Computed values

Within MACE-MPA-0 (machine-learned potential), LiCrAsI in P3m1 (remark: without LO-TO splitting) is found to have an ω_max(Γ) of 272 cm-1.
Within PET-MAD-S 1.6 (machine-learned potential), ordered In0.5Al0.5As0.5Sb0.5 in Pmm2 is found to have a lowest zone-center optical phonon frequency (negative if imaginary) of 59.32 cm-1.
PtNi3GeSi3 in Pm (-1% biaxial strain in the (001) plane) was studied in DFT-PBEsol, where its volume equals 13 Å³/atom.
CHfNNb in P3m1 was studied in PET-OMAD-S (machine-learned potential), where its bulk modulus equals 252 GPa.
Cs2CdS2O6 in R-3m (at 1.5 GPa) was studied in HSE06@PBE, where its computed energy gap equals 5.0 eV.
Ge3Si2Sn in P3m1 (-1% uniaxial deformation along [0001]) was studied in DFT (LDA), where its average strain perpendicular to the loading direction equals 0.194 %.
Li5Cl4Br in I4/mmm was studied in DFT-PBE, where its CBM effective mass equals 0.39 mₑ.
C40 molybdenum disilicide (+2.4% uniaxial deformation along [1-100]) was studied in PET-OMAD-S (machine-learned potential), where its lowest zone-center optical phonon frequency (negative if imaginary) equals 180.9 cm-1.